Within DFT (r2SCAN), Al2PdSr2 in C2/c, monoclinic is found to have a formation energy of -0.49 eV per atom. Ge3As2Se6 in R-3m, rhombohedral was studied in r²SCAN+rVV10, where its formation energy equals -0.13 eV per atom. InYN2 in Pna21, orthorhombic was studied in the study of doping limits (r²SCAN, against HSE06's band edges), where its n-type doping limit below the conduction-band bottom equals -1.02 eV and its p-type doping limit above the valence-band top equals 0.68 eV. ZnNi2La2 in Immm, orthorhombic was studied in r²SCAN+rVV10, where its density equals 7.65 g/cm³, its energy above competing phases equals 0 meV/atom, its cohesive energy equals 4.31 eV/atom and its states at Fermi level equals 0.77 per eV per atom. Within DFT (r2SCAN), the alpha-SrCN2(100) surface in Pnma, orthorhombic is found to have an ionization potential of 4.85 eV. Within hybrid DFT (HSE06), Bi2TiO5 in Cmc21 is found to have a calculated least direct gap of 3.89 eV. Within DFT (r2SCAN), stannite InZn2CuSe4 is found to have a volume of 23.6 Å³ per atom. Within DFT (r2SCAN), Al7Cu16Zr6 in Fm-3m, cubic is found to have a density of 6.98 g/cm³, an energy above competing phases of -38 meV/atom, a cohesive energy of 4.58 eV/atom and a states at Fermi level of 0.39 per eV per atom. ZrY3O6 in R-3, rhombohedral was studied in G0W0@r²SCAN (with r²SCAN's spin-orbit coupling added), where its calculated least direct gap by G0W0 with spin-orbit coupling equals 1.44 eV and its calculated excess of the least direct gap over the band gap by G0W0 with spin-orbit coupling equals 0.53 eV. As at an interstitial site (As_i) in monoclinic Ga2O3 was studied in the study of a defect (r²SCAN, against HSE06's band edges, with one trapped carrier's self-interaction removed), where its defect's formation energy in mid-gap, under the growth that favours it equals 3.57 eV and its interstitial's formation energy in mid-gap, from its element equals 3.57 eV. Within DFT (r2SCAN), NbSbO4 in Pna21, orthorhombic is found to have a depth of the self-trapped electron's level of 1.02 eV, an electron self-trapping energy of 0.37 eV and a depth of the level of an electron self-trapped on Nb of 1.02 eV. A neutral vacant Ga site (Va_Ga) in GaPdY in Pnma, orthorhombic (at the Ga-rich extreme) was studied in DFT (r2SCAN), where its formation energy equals 2.09 eV. Within DFT (r2SCAN), In3Pd in Cmcm, orthorhombic is found to have a volume of 21.7 Å³ per atom. Zr11CeO24 in Cm, monoclinic was studied in hybrid DFT (HSE06), where its calculated band gap equals 3.97 eV. Within DD-r²SCANH with spin-orbit coupling, Mg3CdSe4 in P-43m is found to have a calculated band gap of 3.64 eV. CaSiO3 in C2/c, monoclinic was studied in DFT (r2SCAN), where its shear modulus equals 44 GPa and its Young's modulus equals 112 GPa. Within DFT (r2SCAN), Ca7CuNb8F48 in P-1 (remark: the magnetic order is undecided) is found to have a net magnetic moment of 0.11 μB per atom. Within r²SCAN+rVV10, cubic perovskite TaSrO3 in Pm-3m, cubic is found to have a shear modulus of 89 GPa and a Young's modulus of 234 GPa. AlGa3O6 in P-1, triclinic was studied in r²SCAN+rVV10, where its shear modulus equals 88 GPa and its Young's modulus equals 228 GPa. A Sn dopant on an As site (Sn_As) in realgar (As4S4) was studied in r²SCAN+rVV10, against HSE06's band edges, where its defect's donor level, below the conduction-band bottom equals 1.91 eV, its defect's acceptor level, above the valence-band top equals 1.10 eV, its defect's deepest level, from the nearer band edge equals 1.10 eV, its peak of the defect's emission equals 0.98 eV and its defect's classical barrier to capture equals 1.35 eV. Within r²SCAN+rVV10, InTmCa2Se5 in Cmc21, orthorhombic (remark: 4f moments left out) is found to have a net magnetic moment of 0.00 μB per atom. Within DFT (r2SCAN), Ni5Si in Cmmm, orthorhombic is found to have a mean energy of a set of vacancies of 1.10 eV. the Al3Rh2La(11-21) surface in P6/mmm, hexagonal (sites: 2) was studied in RPA, on RPBE's structures, where its adsorption energy of CO in the RPA equals -1.18 eV. Na2Ni(C3H2O3N3)4·6H2O in P-1 was studied in r²SCAN+rVV10 (remark: the magnetic order is undecided), where its net magnetic moment equals 0.03 μB per atom. Within DFT (r2SCAN), Pd2DySi2 in I4/mmm, tetragonal is found to have a bulk modulus of 144 GPa. BaZr4S8 in R-3m was studied in r²SCAN+rVV10, where its volume equals 26.6 Å³ per atom. Within r²SCAN+rVV10, CuYTe2 in P3m1, trigonal (remark: with spin-orbit coupling) is found to have an energy above competing phases of 31 meV/atom. Within DFT (r2SCAN), OsTaSi in P-62m, hexagonal is found to have a shear modulus of 119 GPa and a Young's modulus of 314 GPa. Experimentally, LuVO4 (I41/amd) has a density of 6.266 g/cm³ (zircon-type, single crystal, 296 K, X-ray density, single-crystal X-ray diffraction). zircon-type LuVO4 in I41/amd was studied in DFT (r2SCAN), where its density equals 6.26 g/cm³, its energy above competing phases equals -207 meV/atom and its cohesive energy equals 6.61 eV/atom. Within DFT (r2SCAN), the Al8Fe4Y(110) surface in I4/mmm, tetragonal (remark: on the Fe side of (110), nearest to Fe) is found to have an energy of H2O's fragments side by side in r2SCAN of -2.04 eV. C at an interstitial site (C_i) in MoGa2O6 in P42/mnm, tetragonal was studied in DFT (r2SCAN) (remark: with the framework broken), where its binding energy of one added C atom equals -0.18 eV. Within DFT (r2SCAN), ReGa3 in P42/mnm is found to have a net magnetic moment of 0.00 μB per atom.